W substituting for Al at the Σ5 (310)[001] symmetric tilt grain boundary in CsCl-type NiAl, substituting on the most compressed Al site, one solute atom per 0.78 nm² by r²SCAN (remark: not checked against measurements) → segregation energy E_seg (zero: solute substituting in bulk NiAl, negative: bound) -0.24 eV